{"formula": "CdMg4S5", "sg": "Cm, No. 8", "case": "neutral magnesium monovacancy (V_Mg) (site 2 of 4), 30-atom cell", "xc": "DFT (r2SCAN)", "net spin magnetisation per cell [Bohr magnetons]": 1.974, "maximum local spin moment [Bohr magnetons]": 0.291}